- amorphous Si3N4 with 4.3 NH2 and 4.3 NH per nm², reaction NH2* + H2S → SH* + NH3 (surface group's replacement), simulation cell of area 1.16 nm²: r2SCAN+rVV10 (remark: its edge-sharing tetrahedra may be unusually reactive; one patch of a glass that a learned potential made) ZPE contribution to ΔE<sub>rxn</sub> (separated products relative to separated reactants) 0.05 eV